Computed values

A S-on-N substitution in spinel trigermanium tetranitride (1 in 16) was studied in PBEsol, where its lattice parameter a equals 8.366 Å, its ⟨d⟩ from the doped site to its 4 NNs equals 2.316 Å and its volumetric strain based on volume per atom equals 4.934 %.